Simulation summary

With B3LYP-D4/C-PCM, we obtain for the cleavage of the Si–Si bond in the Si cluster model Si(SiH$_3$)F$_2$-SiH$_3$ by HF in water (1 further explicit water, etchant at 1 mol/L, direct path with no adduct) (remark: this method missed its lab check) a Gibbs energy rise at 25 °C (between the two points that set ωB97M-V's barrier) of 141.2 kJ/mol.
Calculations on the cleavage of the Ge–H bond in the SiGe cluster model GeH$_2$(SiH$_3$)-H by aqueous F⁻ (extra explicit H2O: 3, etchant: 1 mol/L, pathway: direct, no adduct) with B3LYP-D4/C-PCM (remark: this method missed its lab check; ωB97M-V's barriers for Ge and SiGe are far above those from measured etch rates) yield a Gibbs energy rise at 25 °C (between the two points that set ωB97M-V's barrier) of 180.2 kJ/mol.
With B3LYP-D4/C-PCM, we obtain for HF-induced Si–Si bond breaking in water at a Si(OH)F-Si edge position of the H-passivated Si10 cage mimicking Si(100) (3 additional explicit water molecules, 1 M etchant, associative mechanism) (remark: this method missed its lab check) a Gibbs energy rise at 25 °C (between the two points that set ωB97M-V's barrier) of 79.3 kJ/mol.
With B3LYP-D4/C-PCM, we obtain for the aqueous cleavage of the Si-C bond of Si(OSiH3)2(OH)-CH3 (a cluster model of a low-k organosilicate) by water (3 further explicit waters, in pure water, associative path) (remark: this method missed its lab check) a Gibbs energy rise at 25 °C (between the two points that set ωB97M-V's barrier) of 221.3 kJ/mol.
With B3LYP-D4/C-PCM, we obtain for the aqueous cleavage of the Si-H bond of SiH(SiH3)2-H (a cluster model of silicon) by water (2 further explicit waters, in pure water, direct path with no adduct) (remark: this method missed its lab check) a Gibbs energy rise at 25 °C (between the two points that set ωB97M-V's barrier) of 155.9 kJ/mol.
With B3LYP-D4/C-PCM, we obtain for Si-N bond breaking by H$_3$PO$_4$(aq) in a cluster model of polysilazane or H-rich silicon nitride (SiH$_2$(NH$_2$)-NHSiH$_3$) (3 additional explicit water molecules, 1 M etchant, associative mechanism) (remark: this method missed its lab check; probably overstates the barrier, as another protonated group would leave first; ωB97M-V's Si-N barriers are far below those from measured etch rates) a Gibbs energy rise at 25 °C (between the two points that set ωB97M-V's barrier) of 24.3 kJ/mol.
Calculations on the aqueous cleavage of the Si-O bond of SiF3-OB(OH)3⁻ (a cluster model of borosilicate glass) by water (helped by H3PO4) (3 additional explicit water molecules, 1 M etchant, associative mechanism) with B3LYP-D4/C-PCM (remark: this method missed its lab check) yield a Gibbs energy rise at 25 °C (between the two points that set ωB97M-V's barrier) of 30.4 kJ/mol.
With B3LYP-D4/C-PCM, we obtain for the aqueous cleavage of the B-N bond of B(OH)2-NHB(NH2)2 (a cluster model of boron nitride) by OH⁻ (3 additional explicit water molecules, 1 M etchant, associative mechanism) (remark: this method missed its lab check) a Gibbs energy rise at 25 °C (between the two points that set ωB97M-V's barrier) of 66.8 kJ/mol.
With B3LYP-D4/C-PCM, we obtain for aqueous Si–N cleavage of the Si(NH$_2$)F$_2$-N(SiH$_3$)$_2$ cluster model of SiN_x with water as the reactant and H$_3$PO$_4$ as the promoter (3 additional explicit water molecules, 1 M etchant, associative mechanism) (remark: this method missed its lab check; probably overstates the barrier, as another protonated group would leave first; ωB97M-V's Si-N barriers are far below those from measured etch rates) a Gibbs energy rise at 25 °C (between the two points that set ωB97M-V's barrier) of 50.5 kJ/mol.
Calculations on the splitting of the Si(OH)-Si bond by HF$_2$⁻ beneath the dimer of a water-solvated nine-atom Si(100) cage with dangling bonds saturated by hydrogen (3 additional explicit water molecules, 1 M etchant, associative mechanism) with B3LYP-D4/C-PCM (remark: this method missed its lab check) yield a Gibbs energy rise at 25 °C (between the two points that set ωB97M-V's barrier) of 64.2 kJ/mol.
With B3LYP-D4/C-PCM, we obtain for aqueous Si-O scission with the HF/H$_3$O⁺ pair as the etchant (Si(OSiH$_3$)(OH)F-OSiH$_3$ cluster for SiO$_2$) (with 3 extra water molecules treated explicitly, 1 mol L⁻¹ preassembled etchant, via an associative pathway) (remark: this method missed its lab check) a Gibbs energy rise at 25 °C (between the two points that set ωB97M-V's barrier) of 61.4 kJ/mol.
Calculations on hydrolytic cleavage of the silicon–oxygen bond of the SiO$_2$ model compound SiF$_3$-OSi(OH)$_3$ facilitated by aqueous H$_3$PO$_4$ (3 additional explicit water molecules, 1 M etchant, associative mechanism) with B3LYP-D4/C-PCM (remark: this method missed its lab check) yield a Gibbs energy rise at 25 °C (between the two points that set ωB97M-V's barrier) of 39.8 kJ/mol.
With B3LYP-D4/C-PCM, we obtain for the aqueous cleavage of the Hf-N bond of Hf(NH2)3-NHHf(NH2)3 (a cluster model of a nitrogen-rich nitride of Hf) by acid hydrolysis with H3O⁺ (3 further explicit waters, etchant at 1 mol/L, hydrolysis) (remark: this method missed its lab check; the metal has fewer neighbors than in many solids, so may react far more easily than its film; the metal may hold too few waters; ωB97M-V's barriers on metals are below measured ones; forms with a further bridge, which can be much lower, were left out) a Gibbs energy rise at 25 °C (between the two points that set ωB97M-V's barrier) of 26.2 kJ/mol.
With B3LYP-D4/C-PCM, we obtain for the aqueous cleavage of the B-O bond of B(OH)2-OPO(OH)2 (a cluster model of borophosphosilicate glass) by OH⁻ (3 additional explicit water molecules, 1 M etchant, associative mechanism) (remark: this method missed its lab check) a Gibbs energy rise at 25 °C (between the two points that set ωB97M-V's barrier) of 35.2 kJ/mol.
With B3LYP-D4/C-PCM, we obtain for the aqueous cleavage of the Si-Br bond of Si(SiH3)3-Br (a cluster model of silicon after a halogen's etch) by HF (3 further explicit waters, etchant at 1 mol/L, associative path) (remark: this method missed its lab check; rough, as its top isn't a saddle) a Gibbs energy rise at 25 °C (between the two points that set ωB97M-V's barrier) of 31.4 kJ/mol.
With B3LYP-D4/C-PCM, we obtain for the aqueous cleavage of the Si-O bond of SiF2-O in the ring SiF2O(SiH2O)3 (a cluster model of SiO2) by F⁻ (3 additional explicit water molecules, 1 M etchant, associative mechanism) (remark: this method missed its lab check) a Gibbs energy rise at 25 °C (between the two points that set ωB97M-V's barrier) of 48.8 kJ/mol.